First-principles data

formula, symmetry, system, method, remark, result
H-terminated GaN(0001)-(2×2) with N adatoms, -, "reaction CH3(g) + H* → CH4(g) (abstraction by a radical) at a surface N adatom, 1.05 nm² surface cell", r²SCAN+rVV10, not checked against measurements; an electron probably moves on adsorption; the surface has already gained unpaired spins, E_ads before reaction (negative = bound) -0.98 eV
quartz-type germanium(IV) oxide, -, Ru_Ge, HSE06 hybrid DFT, not converged with the cell's size; less sure for a partly filled d or f shell; a charge may not be stable; the carriers may be the host's own; the host's gap may be too narrow, triple donor level (+3/+2) above E_v 0.29 eV; triple donor level (+3/+2) below E_c 5.56 eV
amorphous SiO₂ with a surface OH density of 4.1 nm⁻², -, "C atom (in a molecule with no bond to the surface; bonded to H, 2 C and Zr; one of 5 alike) of intact adsorbed ZrCp(NMe2)3, adsorbed at an areal density of 0.69/nm²", r²SCAN+rVV10, "one small patch, and a learned potential made the glass; the surface is metastable, as it has a lower form; at best metastable, as a reacted form is lower", internuclear distance of the carbon-hydrogen bond 1.08 Å; minimum C–C bond length 1.41 Å; maximum C–C bond length 1.42 Å; internuclear distance of the carbon-zirconium bond 2.52 Å; perpendicular height above the outermost heavy atom of the adsorbate-free substrate 4.0 Å
low-density a-InGaZnO₄ model with ρ = 5.24 g·cm⁻³, -, "O atom (bonded to 3 In; to 3 In and 1 Zn without the defect; 3.31 Å from the defect) at an O vacancy holding one H (charge +1; as H on metal; the missing O was bonded to 2 Ga and 1 Zn; nearest metals Ga at 1.8 Å, Ga at 2.1 Å, Zn at 2.7 Å, In at 3.6 Å and In at 3.9 Å)", r2SCAN meta-GGA, "not checked against measurements; a learned potential made the glass; without the cell's charged background, about 0.2 eV higher per unit of positive charge; with the core hole its sign may differ", initial-state contribution to the O 1s binding energy shift from the average over O atoms in the defect-free film -0.11 eV; initial-state ΔBE(O 1s) vs. the same atom without the defect 0.02 eV
Langmuir–Hinshelwood step Ti(CH₃)Cl₃* + H* → Ti(CH₃)Cl₂* + HCl* on the Al-terminated (110) face of γ-TiAl, -, -, RPBE//rev-vdW-DF2, may include the slab's own magnetism, activation energy relative to the separately adsorbed reactants 2.04 eV
O-site N in amorphous Ga-Zn mixed oxide ([Ga]:[Zn] = 1:2), -, "where the host O had bonds of 1.92 Å to Ga and 1.96, 1.99 and 2.09 Å to Zn, Fermi level at the bottom of the conduction band, with respect to 1/2 N₂ and 1/2 O₂", HSE06 hybrid DFT, "a learned potential made the glass; not checked against measurements, and a related check on crystals missed; a single hole may be bound too weakly; one site in one model", E_f (q = 0) 4.64 eV
wurtzite cadmium monosulfide, "P6₃mc, #186", Mgᵢ, HSE06 + a hydrogenic model with r²SCAN's band mass, a lower state may be missing; this method missed its lab check, double donor level (+2/+1) above E_v 2.11 eV; double donor level (+2/+1) below E_c 0.12 eV; donor level (+1/0) above E_v 2.20 eV; donor level (+1/0) below E_c 0.03 eV
reaction in water of the HF₂⁻ anion with the silicon nitride model compound SiH(OH)₂-NHSiH₃ to break the Si–N bond, -, "3 additional explicit water molecules, 1 M etchant, associative mechanism", PBE0-D3(BJ)/SMD//B3LYP-D4, "this method missed its lab check; in ωB97M-V/SMD it lies below a neighboring minimum, so is no barrier from that side", Gibbs energy ΔG of the Si–N bond-breaking transition state TS3 at 25 °C referenced to infinitely separated reactants -8.2 kJ/mol
hydrogenated amorphous silicon carbide (SiC:H) with 42% H (modelled as Si40C44H60), -, "reaction Si-CH3 + NH3 → Si-NH2 + CH4 of one molecule with one Si-CH3 bond, at one 1.87 Å bond picked for a low transition state, with the attacked Si bonded to 1 H and 3 C, and the leaving C to 3 H and 1 Si at angles of 107°, 112° and 114° to the bond", rev-vdW-DF2 on r²SCAN+rVV10 geometries, "barely checked against measurements; the glass is a bond-switching model; probably about 0.2 eV too low, to judge by coupled cluster on molecules", saddle-point energy (isolated molecule + pristine glass taken as zero) 1.76 eV; barrier height from the molecule's lowest-energy configuration adjacent to the bond 1.75 eV
"otherwise H-covered Si(001)-2×1, strained by +1.5% in its plane", -, "reaction Cl* + H* → HCl(g) (recombinative desorption) at neighbouring atoms of two dimers in one row (Si-Cl and Si-H), 2.44 nm² cell", r²SCAN+rVV10, -, "zero-point correction to the activation barrier -0.08 eV; ΔE_ZPE of the reaction, with the products at infinite separation -0.08 eV"
Ta(NMe2)5 adsorbed on amorphous Al2O3 with 7.2 F per nm², -, "molecular adsorbate, areal density 0.45 nm⁻²", r²SCAN+rVV10, "partly dissociated, with a bond stretched by over 18%; one small patch, and a learned potential made the glass; the surface is metastable, as it has a lower form; a bond of the surface opens", shortest bond from adsorbate Ta to surface F 2.28 Å; shortest bond from adsorbate N to surface Al 1.88 Å; largest adsorption-induced change in Ta-N bond length 0.385 Å; largest adsorption-induced change in C-N bond length 0.042 Å; largest adsorption-induced change in C-H bond length -0.013 Å
aqueous cleavage of the Ta-O bond of TaO(OH)2-OTaO(OH)2 (a cluster model of Ta2O5) by oxalic acid, -, "3 further explicit waters, etchant at 1 mol/L", ωB97M-V/C-PCM//B3LYP-D4, "this method missed its lab check; includes the metal's uptake of water; the metal may hold too few waters; forms with a further bridge, which can be much lower, were left out", Gibbs energy change ΔG for forming the prereaction complex from the separated reactants at 25 °C -84.3 kJ/mol; G(product complex) − G(separated reactants) at 25 °C -117.2 kJ/mol
SiHCH₃* fragmentation step giving CH₃* + SiH* on an W(110) slab, -, -, harmonic transition-state theory on rev-vdW-DF2, this method missed its lab check on barriers, "log10 k_fwd (s⁻¹) at 200 °C 0.9; log10 k_fwd (s⁻¹) at 300 °C 2.9; log10 k_fwd (s⁻¹) at 400 °C 4.3; 300 °C reverse rate constant per site at unit coverages, log10(k/s⁻¹) 2.7"
"polar orthorhombic (Pca2_1) Hf₀.₅Zr₀.₅O₂, La on 3.12% of cation sites, Y on 3.12% of cation sites, compensating O vacancies on 1.56% of O sites", -, "zero external stress, one Hf₁₅Zr₁₅LaYO₆₃ SQS supercell, one domain, index 1 for the long axis and 3 for the polar axis, pointing along P relative to fluorite", HSE06 hybrid DFT, not checked against measurements, "piezoelectric strain constant d33 -1.8 pm/V; piezoelectric strain constant d31 -3.4 pm/V; piezoelectric strain constant d32 -2.5 pm/V; piezoelectric strain constant d15 -3.7 pm/V; piezoelectric strain constant d24 6.1 pm/V; film piezoelectric modulus d33,f under substrate clamping, along c -3.56 pm/V"
"amorphous multicomponent oxide with In, Ga and Zn cations in a mole ratio of 1:4:1", -, "O atom (bonded to 1 In, 1 Ga and 1 Zn; 2.76 Å from the defect) at an O vacancy holding two H (charge +2; as one H on metal and a hydroxyl; the missing O was bonded to 3 Ga; nearest metals Ga at 1.8 Å, Ga at 2.4 Å, Ga at 2.8 Å, Ga at 2.9 Å and Ga at 3.1 Å)", HSE06 on r²SCAN geometries, such values missed their lab check; a learned potential made the glass, ¹⁷O quadrupole coupling C_Q (eQV_zz/h) 5.85 MHz
clean AlN(101̄0) slab, -, "surface Al atom (bonded to 3 N, and to O of the adsorbate; 0.1 Å below the adsorbate-free surface's top heavy atom) beside intact adsorbed iPrOH, adsorbed at an areal density of 1.08/nm²", r²SCAN ΔSCF on r²SCAN+rVV10 geometries, "its lab check passed, but had no case like this; at best metastable, as a reacted form is lower", "Al 2p3/2 chemical shift referenced to the substrate's own Al 2p3/2 line 0.58 eV; Al 2p3/2 XPS shift due to initial-state effects, measured from the substrate's own peak 0.35 eV; final-state term of ΔE_B(Al 2p3/2) relative to the substrate peak 0.23 eV"